Relaxed structures from a DFT study of interstitial H in amorphous In-Ga oxide (In:Ga = 3:1)

They can include metastable forms and reference structures, such as a clean host or a free molecule. Learned potentials proposed many of the starting structures, and made any amorphous part.

A periodic cell (Ga18HIn54O108, charge +1), relaxed in r2SCAN:
181
Lattice="13.2629 0 0 0 13.2629 0 0 0 13.2629" pbc="T T T"
Ga 2.091 3.361 0.003
O 4.35 9.979 0.131
O 1.482 1.323 0.176
O 5.206 7.417 0.413
Ga 7.267 1.438 0.535
O 10.644 8.697 0.47
O 8.999 0.894 0.596
O 4.026 12.636 0.792
O 0.625 4.15 0.944
O 7.718 9.012 0.971
In 7.34 4.75 1.062
In 11.98 5.064 1.093
O 0.972 9.291 1.053
O 9.499 11.26 1.141
O 12.283 11.718 1.052
In 2.594 10.78 1.151
In 9.124 7.483 1.447
In 10.338 2.191 1.457
In 4.003 6.055 1.478
O 2.007 6.724 1.577
In 5.618 9.145 1.633
O 6.355 11.361 1.632
O 2.854 2.87 1.724
O 5.457 4.609 1.776
In 11.224 10.083 1.949
O 10.583 6.177 2.117
O 6.348 1.388 2.158
O 8.58 3.413 2.197
In 1.701 1.181 2.333
O 1.453 12.145 2.342
O 11.48 3.544 2.392
In 8.11 10.605 2.569
In 5.187 12.859 2.603
O 7.877 6.228 2.72
In 0.601 7.936 2.741
In 4.604 3.001 2.761
In 1.407 4.666 2.795
O 3.599 10.351 3.036
O 13.061 0.81 3.094
O 4.659 7.622 3.056
O 9.66 9.089 3.131
Ga 12.936 12.228 3.066
O 3.459 0.532 3.409
O 10.254 1.391 3.402
O 13.209 6.046 3.423
O 3.384 4.862 3.506
In 9.653 4.907 3.458
O 12.535 9.372 3.494
O 11.181 11.76 3.521
O 6.673 9.313 3.584
In 7.71 2.245 3.788
In 6.578 7.158 4.005
O 0.932 3.083 4.052
Ga 3.572 8.739 4.109
In 2.579 11.939 4.15
In 12.123 2.382 4.178
H 9.975 7.476 4.237
O 1.776 8.555 4.341
Ga 9.86 13.082 4.264
O 5.684 2.6 4.45
O 8.731 11.562 4.356
O 5.803 12.048 4.43
In 10.302 10.152 4.824
O 0.495 11.638 4.828
O 11.116 4.201 4.883
O 9.99 6.747 4.891
O 8.376 3.914 4.964
O 5.821 5.447 5.037
Ga 6.029 10.308 5.033
O 8.318 0.817 5.104
Ga 3.982 5.312 5.176
Ga 0.215 9.651 5.234
In 12.269 5.941 5.386
O 4.515 9.395 5.571
O 3.555 6.982 5.795
O 10.867 13.259 5.834
O 12.87 7.849 5.89
O 2.691 1.487 6.038
O 7.026 7.719 5.971
In 7.048 12.756 6.048
In 1.402 3.159 6.104
Ga 7.027 4.584 6.095
O 3.094 11.908 6.084
In 4.705 2.045 6.178
O 11.907 10.34 6.156
O 12.621 2.377 6.31
O 3.603 3.985 6.414
O 0.929 5.258 6.496
In 1.585 7.416 6.482
In 9.97 3.999 6.618
O 9.457 9.373 6.56
O 6.9 10.706 6.599
In 8.943 7.263 6.705
In 12.515 12.283 6.713
O 1.43 9.526 6.779
O 5.488 0.381 7.045
In 5.186 7.797 6.975
Ga 2.492 0.059 7.09
O 6.294 3.3 7.228
O 11.168 5.598 7.231
Ga 9.826 0.554 7.28
O 8.316 5.266 7.253
In 3.112 10.412 7.533
O 8.556 12.54 7.584
O 0.732 0.123 7.747
O 9.328 2.321 7.66
Ga 8.455 10.57 7.694
In 11.419 9.412 8.002
O 5.396 6.07 8.106
In 12.69 1.92 8.33
O 1.239 3.103 8.31
O 4.669 9.316 8.331
O 11.281 0.29 8.416
In 4.566 4.126 8.355
Ga 1.265 5.101 8.45
O 1.955 6.886 8.472
O 10.029 7.638 8.473
O 3.124 12.408 8.602
O 12.585 11.16 8.664
O 4.066 2.045 8.777
O 7.533 9.122 8.833
In 7.665 2.942 8.87
Ga 11.578 6.395 8.863
O 12.547 8.003 9.026
O 9.866 10.541 8.985
In 4.994 0.091 9.074
O 12.915 5.103 9.312
O 6.415 11.782 9.335
Ga 6.013 9.998 9.433
O 2.009 10.193 9.569
In 1.022 12.143 9.561
O 2.926 4.604 9.655
Ga 8.811 8.157 9.757
O 6.72 1.303 9.858
In 1.182 8.216 9.914
In 2.441 2.516 10.041
O 6.056 3.997 10.007
In 6.195 6.095 9.995
In 11.018 12.02 9.975
O 8.107 6.497 10.249
O 12.195 2.258 10.318
O 8.989 3.46 10.438
O 1.721 0.638 10.622
O 11.045 6.217 10.698
In 7.668 12.864 10.717
O 9.655 0.184 10.998
O 5.283 9.489 11.035
O 4.567 6.602 11.074
O 12.83 12.519 11.129
Ga 3.026 5.585 11.246
O 1.342 6.369 11.234
In 3.313 10.49 11.187
O 4.363 12.336 11.185
In 10.376 2.196 11.304
O 9.525 8.585 11.329
In 12.855 4.881 11.383
In 5.754 2.445 11.468
In 9.357 5.244 11.488
O 1.088 3.331 11.616
O 13.22 8.989 11.644
O 3.742 2.215 11.836
O 2.748 8.51 11.769
In 0.047 1.281 11.874
In 11.423 7.957 11.904
O 10.826 11.036 11.941
O 7.504 11.203 11.939
Ga 4.569 8.161 12.137
In 3.027 0.251 12.397
O 6.443 0.49 12.442
O 11.025 4.067 12.469
In 13.088 10.897 12.549
O 1.899 11.479 12.482
In 8.985 9.998 12.72
O 3.219 4.876 12.938
In 5.682 11.717 12.877
O 11.469 1.289 13.003
O 7.053 3.1 12.973
O 12.615 6.506 12.981
In 1.231 7.613 13.012
O 8.519 5.986 13.205
In 10.474 12.69 13.213

A periodic cell (Ga18HIn54O108, charge +1), relaxed in HSE06:
181
Lattice="13.2629 0 0 0 13.2629 0 0 0 13.2629" pbc="T T T"
Ga 2.053 3.364 0.034
O 1.483 1.301 0.148
O 4.356 9.989 0.128
O 5.186 7.436 0.404
O 10.638 8.697 0.471
Ga 7.267 1.425 0.553
O 8.996 0.869 0.652
O 4.007 12.648 0.791
O 0.616 4.16 0.977
O 7.731 9.001 0.965
O 12.264 11.7 1.005
In 7.356 4.733 1.068
In 11.954 5.043 1.067
O 0.993 9.256 1.063
In 2.588 10.754 1.141
O 9.501 11.247 1.133
In 9.13 7.476 1.443
In 10.328 2.157 1.503
In 4.005 6.07 1.464
O 2.014 6.712 1.576
In 5.636 9.147 1.612
O 6.357 11.355 1.627
O 2.839 2.811 1.733
O 5.46 4.627 1.752
In 11.239 10.088 1.945
O 10.566 6.148 2.1
O 6.317 1.391 2.156
O 8.569 3.393 2.228
In 1.765 1.057 2.26
O 11.465 3.541 2.376
O 1.432 12.076 2.35
In 8.122 10.597 2.557
In 5.186 12.845 2.599
In 4.582 3.049 2.737
O 7.878 6.229 2.716
In 1.391 4.691 2.815
In 0.618 7.941 2.755
O 4.674 7.619 3.044
O 3.602 10.341 3.017
O 9.684 9.098 3.127
Ga 12.961 12.237 3.144
O 13.184 0.811 3.165
O 3.443 0.435 3.415
O 10.395 1.352 3.418
O 13.216 6.075 3.441
O 3.382 4.862 3.499
In 9.655 4.903 3.465
O 12.55 9.375 3.491
O 11.211 11.759 3.517
O 6.687 9.307 3.563
In 7.624 2.283 3.798
In 6.578 7.159 3.994
O 0.882 3.211 4.138
Ga 3.587 8.738 4.087
In 12.167 2.401 4.178
H 9.987 7.476 4.234
In 2.582 11.878 4.154
O 1.797 8.569 4.332
O 8.763 11.556 4.324
Ga 9.873 13.085 4.266
O 5.617 2.61 4.434
O 5.824 12.033 4.411
In 10.317 10.158 4.815
O 11.108 4.209 4.887
O 9.989 6.757 4.891
O 0.505 11.62 4.863
O 8.298 0.809 4.999
O 8.357 3.921 4.964
O 5.823 5.457 5.038
Ga 6.047 10.297 5.019
Ga 3.985 5.307 5.173
Ga 0.222 9.62 5.242
In 12.293 5.923 5.398
O 4.543 9.371 5.539
O 3.551 6.965 5.814
O 12.915 7.821 5.875
O 10.845 13.208 5.865
O 7.014 7.719 5.958
In 7.054 12.767 6.007
O 2.688 1.507 6.064
In 1.39 3.167 6.147
Ga 7.035 4.617 6.108
O 3.091 11.894 6.086
In 4.691 2.072 6.194
O 11.913 10.309 6.161
O 12.616 2.371 6.331
O 3.616 3.997 6.428
O 0.941 5.261 6.547
In 1.602 7.408 6.512
O 9.452 9.396 6.545
In 9.964 4.024 6.617
O 6.914 10.727 6.574
In 8.938 7.305 6.679
In 12.506 12.256 6.72
O 1.457 9.509 6.779
O 5.523 0.419 7.016
In 5.181 7.795 6.965
Ga 2.479 0.051 7.069
O 6.307 3.331 7.239
O 8.338 5.313 7.222
O 11.195 5.584 7.242
Ga 9.829 0.559 7.301
O 9.308 2.334 7.632
In 3.101 10.422 7.552
O 8.533 12.567 7.553
O 0.724 0.103 7.734
Ga 8.454 10.594 7.678
In 11.402 9.434 8.021
O 5.392 6.087 8.128
In 12.697 1.904 8.333
O 1.226 3.102 8.343
O 4.684 9.34 8.289
O 11.269 0.307 8.436
In 4.572 4.138 8.362
Ga 1.262 5.11 8.481
O 1.941 6.901 8.507
O 10.014 7.653 8.455
O 3.133 12.427 8.588
O 12.577 11.178 8.662
O 4.072 2.058 8.76
O 7.545 9.162 8.846
In 7.661 2.919 8.876
Ga 11.574 6.414 8.861
In 5.007 0.109 9.029
O 12.538 8.024 9.016
O 9.873 10.592 8.951
O 12.916 5.134 9.343
O 6.396 11.801 9.35
Ga 6.007 10.012 9.425
O 1.998 10.208 9.581
In 1.017 12.152 9.552
O 2.928 4.599 9.663
Ga 8.803 8.155 9.754
O 6.714 1.302 9.867
In 1.162 8.225 9.93
In 2.454 2.511 10.043
O 6.063 3.993 10.011
In 6.185 6.083 10.01
In 11.005 12.046 9.979
O 12.194 2.235 10.314
O 8.082 6.517 10.277
O 8.99 3.459 10.435
O 1.712 0.641 10.611
O 11.02 6.247 10.689
In 7.649 12.862 10.741
O 9.624 0.21 10.982
O 5.245 9.469 10.998
O 4.565 6.575 11.099
O 12.832 12.518 11.116
In 3.3 10.486 11.199
O 4.352 12.311 11.2
In 10.384 2.199 11.293
Ga 3.021 5.565 11.264
O 1.35 6.368 11.258
O 9.538 8.622 11.306
In 12.862 4.892 11.39
In 5.77 2.44 11.476
In 9.359 5.246 11.471
O 1.084 3.328 11.632
O 13.198 8.987 11.653
O 3.769 2.179 11.791
O 2.733 8.512 11.776
In 0.04 1.277 11.865
In 11.409 7.953 11.917
O 10.796 11.072 11.92
O 7.48 11.195 11.946
Ga 4.553 8.157 12.12
In 3.032 0.243 12.369
O 11.049 4.082 12.428
O 6.453 0.485 12.453
In 13.075 10.905 12.522
O 1.886 11.464 12.488
In 8.979 10.006 12.712
In 5.666 11.725 12.885
O 11.448 1.291 12.996
O 7.051 3.083 12.991
O 3.21 4.845 12.951
O 12.607 6.497 12.976
In 1.221 7.604 13.022
O 8.534 5.953 13.205
In 10.48 12.686 13.229

A periodic cell (Ga18In54O108), relaxed in r2SCAN:
180
Lattice="13.2629 0 0 0 13.2629 0 0 0 13.2629" pbc="T T T"
Ga 2.132 3.341 0.021
O 9.025 1.232 0.07
O 4.352 10.001 0.144
O 1.473 1.329 0.212
O 5.196 7.435 0.423
Ga 7.253 1.524 0.458
O 10.659 8.709 0.452
O 4.022 12.643 0.81
O 7.722 9.034 0.942
O 0.665 4.141 0.992
O 12.306 11.715 1.002
In 7.357 4.795 1.075
In 11.973 4.952 1.139
O 0.974 9.258 1.13
O 9.474 11.348 1.08
In 2.573 10.777 1.164
In 10.275 2.213 1.411
In 4.002 6.075 1.495
In 9.173 7.512 1.496
O 1.992 6.7 1.642
In 5.634 9.155 1.631
O 6.348 11.384 1.64
O 2.933 2.847 1.72
O 5.49 4.689 1.845
In 11.241 10.125 1.893
O 6.423 1.374 2.115
O 10.583 6.087 2.107
O 8.618 3.494 2.2
O 1.45 12.18 2.344
In 1.704 1.228 2.378
O 11.592 3.323 2.411
In 8.115 10.647 2.542
In 5.202 12.901 2.606
O 7.864 6.287 2.724
In 4.667 3.049 2.774
In 1.425 4.702 2.836
In 0.553 7.918 2.785
O 9.553 1.013 2.962
O 9.638 9.148 2.976
O 13.03 0.817 3.139
O 4.643 7.635 3.072
O 3.561 10.338 3.053
Ga 12.951 12.236 3.074
O 3.462 0.518 3.443
O 3.403 4.862 3.534
O 13.207 6.038 3.527
O 11.209 11.717 3.473
In 9.562 5.024 3.567
O 6.678 9.324 3.573
O 12.444 9.318 3.556
In 7.831 2.117 3.767
In 6.558 7.169 4.02
O 1.07 3.049 4.058
Ga 3.54 8.729 4.134
In 2.584 11.935 4.152
Ga 9.878 12.961 4.179
In 12.274 2.427 4.256
O 5.76 2.503 4.416
O 1.732 8.547 4.38
O 8.773 11.471 4.391
O 5.859 12.073 4.431
In 10.338 9.93 4.751
O 0.504 11.626 4.814
O 11.109 4.106 4.87
O 8.355 3.836 4.975
O 5.828 5.418 5.034
O 9.982 6.577 5.014
Ga 6.036 10.314 5.021
Ga 3.988 5.33 5.203
Ga 0.2 9.681 5.266
O 8.414 0.834 5.358
In 12.072 6.036 5.386
O 10.986 0.243 5.59
O 4.511 9.413 5.567
O 3.54 7.004 5.795
O 6.995 7.713 5.983
O 12.789 7.897 6.014
O 2.737 1.495 6.089
In 4.752 2.014 6.142
Ga 7.014 4.513 6.085
O 11.862 10.408 6.127
O 3.086 11.898 6.092
In 7.057 12.723 6.115
In 1.479 3.194 6.159
O 12.752 2.386 6.329
O 3.641 3.973 6.417
In 1.541 7.399 6.504
O 9.474 9.292 6.522
In 9.951 4.018 6.612
O 0.992 5.269 6.558
O 6.899 10.666 6.605
In 8.922 7.198 6.67
In 12.45 12.354 6.683
O 1.414 9.521 6.8
Ga 9.755 0.62 7.022
In 5.17 7.817 6.989
Ga 2.487 0.048 7.096
O 5.471 0.351 7.072
O 6.268 3.252 7.232
O 8.258 5.187 7.309
O 11.28 5.443 7.32
O 8.675 12.451 7.521
In 3.097 10.408 7.551
Ga 8.508 10.511 7.637
O 0.729 0.119 7.738
O 9.372 2.342 7.695
In 11.476 9.346 7.936
O 5.352 6.078 8.107
O 11.251 0.26 8.204
In 12.651 1.924 8.338
O 4.671 9.336 8.343
O 1.234 3.097 8.364
In 4.571 4.107 8.37
O 10.04 7.556 8.439
Ga 1.285 5.115 8.492
O 1.961 6.92 8.506
O 12.585 11.143 8.624
O 3.115 12.402 8.613
O 7.535 9.11 8.829
O 4.085 2.051 8.895
In 7.702 2.984 8.87
Ga 11.586 6.352 8.903
O 9.896 10.424 8.953
In 4.98 0.095 9.106
O 12.52 7.986 9.111
O 6.418 11.804 9.337
O 12.966 5.122 9.399
Ga 6.034 10.014 9.432
In 1.008 12.145 9.534
O 1.996 10.191 9.591
O 2.935 4.616 9.681
Ga 8.857 8.163 9.721
O 6.733 1.333 9.849
In 10.991 12.005 9.858
O 6.067 4.029 9.99
In 6.205 6.127 9.969
In 1.178 8.211 9.959
In 2.412 2.526 10.077
O 12.122 2.198 10.324
O 8.115 6.513 10.251
O 8.974 3.459 10.49
O 1.722 0.628 10.647
O 11.041 6.173 10.738
In 7.668 12.898 10.719
O 9.681 0.138 10.879
O 5.279 9.512 11.034
O 4.584 6.621 11.08
O 12.805 12.522 11.062
In 3.303 10.502 11.202
O 4.343 12.351 11.198
Ga 3.046 5.604 11.269
O 1.36 6.378 11.289
O 9.544 8.576 11.313
In 10.306 2.152 11.396
In 5.697 2.475 11.422
In 12.854 4.881 11.451
In 9.333 5.244 11.518
O 1.065 3.324 11.655
O 13.229 8.968 11.694
O 2.747 8.524 11.811
In 0.042 1.277 11.872
O 3.695 2.25 11.894
In 11.429 7.925 11.912
O 10.82 11.036 11.891
O 7.501 11.234 11.941
Ga 4.574 8.18 12.141
In 3.01 0.258 12.431
O 6.402 0.52 12.418
O 11.012 4.027 12.545
In 13.052 10.918 12.473
O 1.878 11.473 12.501
In 8.985 9.999 12.691
In 5.678 11.741 12.883
O 11.536 1.24 13.029
O 6.893 3.193 12.979
O 3.228 4.893 12.962
O 12.609 6.468 13.037
In 1.224 7.602 13.064
In 10.473 12.709 13.137
O 8.522 6.042 13.216

A periodic cell (Ga18HIn54O108, charge +1), relaxed in r2SCAN:
181
Lattice="13.2629 0 0 0 13.2629 0 0 0 13.2629" pbc="T T T"
Ga 2.139 3.352 0.018
O 8.71 5.952 0.07
O 4.348 10.019 0.131
O 1.461 1.315 0.194
O 5.186 7.443 0.425
Ga 7.243 1.469 0.529
O 10.649 8.698 0.473
O 8.978 0.939 0.556
O 4.01 12.663 0.811
O 7.679 9.046 0.928
O 0.671 4.127 0.985
In 11.981 4.915 0.963
O 12.277 11.756 1.008
In 7.371 4.773 1.088
O 0.967 9.309 1.067
O 9.476 11.305 1.093
In 2.591 10.806 1.155
In 10.3 2.175 1.502
In 3.986 6.081 1.494
In 9.113 7.582 1.509
O 1.971 6.733 1.624
In 5.592 9.176 1.643
O 6.338 11.404 1.641
O 2.934 2.805 1.687
O 5.492 4.69 1.826
In 11.217 10.156 1.907
O 6.358 1.415 2.166
O 10.699 6.219 2.164
In 1.721 1.192 2.348
O 8.594 3.464 2.272
O 11.462 3.555 2.379
O 1.437 12.138 2.36
In 8.096 10.664 2.548
In 5.178 12.9 2.621
O 7.927 6.263 2.731
In 0.598 8.007 2.749
In 4.629 3.061 2.758
In 1.329 4.764 2.84
H 11.388 6.584 2.756
O 9.626 9.152 3.002
O 3.585 10.318 3.038
O 13.082 0.827 3.121
O 4.653 7.62 3.069
Ga 12.94 12.25 3.104
O 10.239 1.36 3.416
O 3.439 0.499 3.454
O 3.345 4.884 3.492
O 13.09 6.148 3.452
O 12.455 9.357 3.528
O 11.192 11.759 3.507
In 9.584 4.967 3.602
O 6.679 9.315 3.567
In 7.707 2.237 3.822
O 0.923 3.131 4.043
In 6.577 7.161 4.006
Ga 3.558 8.713 4.139
In 12.119 2.37 4.199
In 2.578 11.909 4.162
Ga 9.861 13.037 4.282
O 5.667 2.586 4.445
O 1.745 8.577 4.371
O 8.764 11.505 4.368
O 5.817 12.053 4.431
In 10.318 10.004 4.767
O 0.493 11.634 4.846
O 11.102 4.115 4.91
O 8.314 3.893 5.036
O 5.803 5.437 5.022
O 10.025 6.588 4.963
Ga 6.039 10.31 5.016
O 8.302 0.779 5.109
Ga 3.96 5.327 5.167
Ga 0.191 9.671 5.271
In 12.118 5.998 5.448
O 4.525 9.402 5.567
O 10.867 0.029 5.836
O 3.531 7.008 5.767
O 7.023 7.681 5.975
O 12.814 7.886 5.983
O 2.675 1.494 6.058
In 1.394 3.18 6.1
O 11.871 10.369 6.145
O 3.089 11.899 6.099
In 7.026 12.747 6.087
In 4.684 2.039 6.165
Ga 6.973 4.603 6.151
O 12.677 2.313 6.304
O 3.58 3.999 6.403
O 0.913 5.281 6.5
In 1.551 7.415 6.49
O 9.461 9.324 6.533
In 9.921 3.99 6.64
In 8.973 7.204 6.638
O 6.9 10.687 6.594
In 12.488 12.295 6.733
O 1.417 9.528 6.804
In 5.18 7.814 6.965
Ga 2.477 0.054 7.093
O 5.457 0.38 7.057
O 6.238 3.282 7.237
Ga 9.81 0.545 7.286
O 11.199 5.47 7.33
O 8.258 5.213 7.357
In 3.098 10.414 7.56
O 8.557 12.512 7.594
O 9.304 2.3 7.688
Ga 8.473 10.53 7.656
O 0.724 0.116 7.764
In 11.435 9.373 7.964
O 5.368 6.059 8.065
In 12.695 1.916 8.327
O 1.238 3.123 8.318
O 4.666 9.316 8.334
O 11.273 0.28 8.417
In 4.533 4.113 8.359
Ga 1.27 5.115 8.441
O 1.96 6.902 8.478
O 10.014 7.589 8.451
O 3.106 12.409 8.614
O 12.588 11.141 8.661
O 4.043 2.048 8.819
O 7.526 9.121 8.832
In 7.652 2.979 8.87
Ga 11.563 6.384 8.892
O 9.876 10.496 8.952
In 4.968 0.104 9.092
O 12.52 8 9.079
O 12.945 5.136 9.333
O 6.388 11.799 9.336
Ga 6.014 10.009 9.43
O 2.005 10.192 9.593
In 1.015 12.146 9.568
O 2.921 4.618 9.675
Ga 8.82 8.159 9.736
O 6.707 1.33 9.86
In 6.193 6.112 9.936
In 1.175 8.219 9.925
O 6.042 4.018 10.004
In 11.008 11.989 9.951
In 2.413 2.533 10.06
O 12.201 2.266 10.313
O 8.075 6.539 10.339
O 8.971 3.472 10.467
O 1.712 0.648 10.638
O 11.039 6.214 10.72
In 7.653 12.89 10.699
O 9.651 0.179 10.987
O 5.28 9.502 11.034
O 4.586 6.609 11.066
O 12.812 12.529 11.117
In 3.314 10.497 11.207
O 4.348 12.358 11.197
In 10.374 2.193 11.284
Ga 3.041 5.605 11.26
O 1.352 6.383 11.259
O 9.534 8.602 11.309
In 12.888 4.894 11.366
In 5.732 2.475 11.469
In 9.348 5.258 11.501
O 1.089 3.339 11.649
O 13.223 8.981 11.672
O 2.754 8.513 11.798
In 0.036 1.285 11.889
O 3.716 2.254 11.872
In 11.418 7.958 11.908
O 10.816 11.032 11.918
O 7.49 11.241 11.934
Ga 4.58 8.164 12.128
In 3.013 0.268 12.412
O 6.417 0.53 12.439
O 11.054 4.06 12.435
In 13.079 10.912 12.528
O 1.889 11.488 12.485
In 8.965 10.012 12.691
In 5.674 11.752 12.885
O 11.451 1.313 13.001
O 7.022 3.147 12.994
O 3.224 4.911 12.962
O 12.606 6.489 13.009
In 1.223 7.621 13.032
In 10.457 12.715 13.161

A periodic cell (Ga18HIn54O108, charge +1), relaxed in HSE06:
181
Lattice="13.2629 0 0 0 13.2629 0 0 0 13.2629" pbc="T T T"
Ga 2.101 3.353 0.05
O 8.719 5.928 0.067
O 4.35 10.024 0.13
O 1.454 1.279 0.163
O 5.165 7.461 0.42
Ga 7.246 1.455 0.548
O 10.653 8.704 0.478
O 8.973 0.907 0.627
O 3.979 12.668 0.813
In 11.961 4.893 0.94
O 7.698 9.033 0.928
O 12.243 11.74 0.913
O 0.665 4.146 1.01
In 7.388 4.759 1.092
O 0.977 9.275 1.067
In 2.577 10.776 1.145
O 9.475 11.296 1.081
In 10.289 2.142 1.55
In 3.99 6.094 1.485
In 9.137 7.583 1.516
O 1.978 6.729 1.631
In 5.61 9.177 1.625
O 6.342 11.397 1.631
O 2.922 2.729 1.681
O 5.497 4.698 1.8
In 11.241 10.184 1.901
O 6.322 1.42 2.162
O 10.698 6.19 2.167
In 1.792 1.036 2.262
O 8.581 3.449 2.306
O 11.464 3.539 2.349
O 1.406 12.054 2.39
In 8.111 10.655 2.533
In 5.185 12.884 2.611
In 4.596 3.1 2.729
O 7.935 6.269 2.729
H 11.424 6.517 2.739
In 1.309 4.811 2.849
In 0.6 8.026 2.761
O 9.66 9.166 2.995
O 3.594 10.298 3.014
O 4.673 7.609 3.059
O 13.236 0.834 3.234
Ga 12.985 12.273 3.264
O 10.41 1.324 3.433
O 13.06 6.188 3.43
O 3.433 0.397 3.453
O 3.342 4.883 3.478
O 6.695 9.309 3.545
O 12.477 9.389 3.531
O 11.236 11.772 3.501
In 9.569 4.977 3.618
In 7.607 2.287 3.832
In 6.58 7.164 3.999
O 0.858 3.3 4.14
Ga 3.573 8.7 4.12
In 12.169 2.407 4.198
In 2.604 11.836 4.171
O 8.806 11.505 4.329
Ga 9.88 13.05 4.28
O 5.589 2.603 4.429
O 1.766 8.594 4.355
O 5.835 12.036 4.407
In 10.34 10.017 4.758
O 11.085 4.128 4.907
O 0.521 11.62 4.923
O 8.281 0.775 4.984
O 8.289 3.905 5.039
O 5.804 5.451 5.026
O 10.021 6.589 4.975
Ga 6.055 10.298 5
Ga 3.964 5.319 5.158
Ga 0.206 9.635 5.292
In 12.107 6.003 5.438
O 4.553 9.374 5.533
O 3.529 6.992 5.776
O 12.872 7.85 5.944
O 10.842 13.235 5.872
O 7.014 7.682 5.966
In 7.037 12.762 6.033
O 2.668 1.515 6.079
In 1.381 3.197 6.145
O 3.098 11.886 6.106
In 4.667 2.069 6.184
Ga 6.977 4.64 6.17
O 11.882 10.332 6.157
O 12.666 2.322 6.329
O 3.595 4.011 6.416
In 1.57 7.395 6.526
O 9.455 9.347 6.515
In 9.916 4.019 6.639
O 0.937 5.285 6.564
In 8.969 7.242 6.624
O 6.914 10.711 6.564
O 1.452 9.499 6.808
In 12.47 12.266 6.759
O 5.5 0.422 7.023
In 5.175 7.809 6.955
Ga 2.459 0.047 7.067
Ga 9.811 0.554 7.309
O 6.25 3.314 7.252
O 8.279 5.263 7.331
O 11.214 5.475 7.331
In 3.089 10.423 7.583
Ga 8.467 10.556 7.637
O 8.53 12.545 7.556
O 9.281 2.317 7.659
O 0.714 0.098 7.753
In 11.405 9.401 7.993
O 5.368 6.077 8.091
In 12.704 1.905 8.331
O 4.682 9.34 8.292
O 11.262 0.298 8.437
O 1.228 3.119 8.354
In 4.538 4.127 8.367
O 10 7.615 8.444
Ga 1.27 5.122 8.477
O 1.958 6.915 8.522
O 3.113 12.431 8.598
O 12.576 11.157 8.666
O 4.049 2.06 8.795
O 7.536 9.159 8.846
In 7.646 2.953 8.88
Ga 11.562 6.403 8.888
O 9.875 10.558 8.915
In 4.982 0.121 9.038
O 12.524 8.016 9.038
O 6.369 11.817 9.349
O 12.943 5.162 9.36
Ga 6.006 10.022 9.424
O 1.993 10.208 9.605
In 1.012 12.157 9.559
O 2.926 4.61 9.687
Ga 8.803 8.153 9.741
O 6.697 1.327 9.872
In 1.155 8.226 9.937
O 6.047 4.01 10.012
In 6.179 6.097 9.96
In 10.989 12.02 9.952
In 2.429 2.523 10.063
O 12.2 2.243 10.307
O 8.052 6.547 10.354
O 8.973 3.475 10.463
O 1.702 0.649 10.628
O 11.015 6.247 10.708
In 7.629 12.885 10.728
O 9.614 0.21 10.974
O 5.239 9.48 10.999
O 4.581 6.584 11.095
O 12.811 12.527 11.097
In 3.299 10.491 11.219
O 4.338 12.331 11.212
In 10.379 2.199 11.27
Ga 3.036 5.583 11.282
O 1.358 6.376 11.285
O 9.534 8.623 11.299
In 12.899 4.9 11.372
In 5.748 2.467 11.481
In 9.351 5.263 11.486
O 1.088 3.332 11.665
O 13.196 8.97 11.667
O 3.743 2.217 11.83
O 2.735 8.513 11.805
In 0.025 1.276 11.877
In 11.397 7.949 11.929
O 10.765 11.064 11.875
O 7.458 11.227 11.938
Ga 4.559 8.161 12.117
In 3.016 0.258 12.38
O 11.078 4.076 12.39
O 6.425 0.521 12.454
In 13.064 10.909 12.481
O 1.875 11.468 12.49
In 8.957 10.021 12.683
In 5.652 11.754 12.891
O 11.427 1.318 12.983
O 7.029 3.128 13.008
O 3.218 4.881 12.981
O 12.597 6.476 13.004
In 1.21 7.608 13.041
In 10.464 12.709 13.163
